{"compound": "(101) Ag₂Te₂Se surface", "space_group": "No. 166", "method": "r²SCAN+rVV10", "γ_surf [J/m^2]": 0.49}
{"compound": "YHgHf2N2", "space_group": "P63/mmc", "system": "(10-11) surface", "method": "r2SCAN meta-GGA", "γ_surf [J/m^2]": 1.72}
{"compound": "Ba3Nb8HO13", "space_group": "Cmmm", "system": "compare: mixture", "method": "PBEsol against the same mixture relaxed again", "formation energy with respect to competing phases (PBEsol) [meV/atom]": 25}
{"compound": "Hf-Al compound Hf₂Al", "space_group": "No. 194", "method": "r2SCAN meta-GGA", "magnetic moment [μ_B/atom]": 0.00}
{"compound": "CsBa₆Ru₃Os₂O₁₈", "space_group": "No. 164", "method": "DFT (PBEsol)", "E_form [eV/atom]": -1.91}
{"compound": "KAlO₂ (potassium aluminum oxide)", "space_group": "No. 33", "method": "r2SCAN meta-GGA", "magnetic moment [μ_B/atom]": 0.00}
{"compound": "HfSn3O8", "space_group": "Cmmm", "method": "HSE06 hybrid DFT", "calculated band gap Eg [eV]": 3.71}
{"compound": "Fe₄Sb₅Te₃", "space_group": "No. 1", "system": "NM calculation", "method": "r2SCAN meta-GGA", "mean atomic volume [Å³/atom]": 20.4}
{"compound": "YZrB₄ (yttrium zirconium boride)", "space_group": "No. 191", "system": "(101̄3) surface plane", "method": "r2SCAN meta-GGA", "γ_surf [J/m^2]": 2.61}
{"compound": "CaPbTe₂ (calcium lead telluride)", "space_group": "No. 166", "method": "HSE06 hybrid DFT", "calculated lowest direct bandgap [eV]": 2.04, "calculated Eg (with SOC) [eV]": 1.16}
{"compound": "Pd-Al compound PdAl₃", "space_group": "No. 194", "method": "DFT (PBEsol)", "E_form [eV/atom]": -0.35}
{"compound": "Na₂VCl₆ (sodium vanadium chloride)", "space_group": "No. 147", "method": "r²SCAN+rVV10", "remark": "the magnetic order is undecided", "largest site-resolved magnetic moment [μ_B]": 0.96, "magnetization [T]": 0.05, "E(lowest non-FM order) − E(FM) [meV per magnetic atom]": 0.0}
{"compound": "YZr₃N₅ (yttrium zirconium nitride)", "space_group": "No. 8", "system": "(001) surface plane", "method": "r2SCAN meta-GGA", "γ_surf [J/m^2]": 1.31}
{"compound": "ZrNbTe4", "space_group": "Cmcm", "method": "r²SCAN+D4", "mean atomic volume [Å³/atom]": 29.6}
{"compound": "NaBa₂₃W₇TcO₄₈", "space_group": "No. 216", "method": "r²SCANh", "calculated band gap Eg [eV]": 2.57}
{"compound": "Ca₈Ti₇TcO₂₄ (calcium titanium technetium oxide)", "space_group": "No. 2", "system": "(101) surface plane", "method": "r2SCAN meta-GGA", "γ_surf [J/m^2]": 1.30}
{"compound": "Na₂B₄N₅H", "space_group": "No. 62", "method": "DFT (PBEsol)", "K0 [GPa]": 66}
{"compound": "Y2ThNi2", "space_group": "C2/m", "method": "r2SCAN meta-GGA", "density [g/cm^3]": 7.69, "formation energy ΔEcp relative to the most competing phases [meV/atom]": 9, "E_coh per atom [eV/atom]": 5.01, "density of states at the Fermi level [per eV per atom]": 0.77}
{"compound": "ordered W₀.₅Mo₀.₅O₃", "space_group": "No. 4", "method": "r²SCAN+U", "mean atomic volume [Å³/atom]": 13.2}
{"compound": "Er-Ni-Sn compound ErNiSn", "space_group": "No. 186", "method": "r2SCAN meta-GGA", "remark": "4f moments left out", "magnetic moment [μ_B/atom]": 0.00}
{"compound": "gamma-CuCl", "method": "r2SCAN meta-GGA", "magnetic moment [μ_B/atom]": 0.00}
{"compound": "Pt5AlSi", "space_group": "P4/mmm", "method": "DFT (PBEsol)", "mean atomic volume [Å³/atom]": 14.9}
{"compound": "Sr8Ca8Y7Ru8O45(BO3)", "space_group": "P1", "method": "r2SCAN meta-GGA", "E_form [eV/atom]": -2.67}
{"compound": "Cs₃MgI₅ (cesium magnesium iodide)", "space_group": "No. 140", "method": "r²SCAN+rVV10", "magnetic moment [μ_B/atom]": 0.00}